Computed values

## Cs₄Li₄Te₃Se in I4mm, No. 107
GGA-PBEsol results
Debye temperature derived from elastic moduli: 158.8 K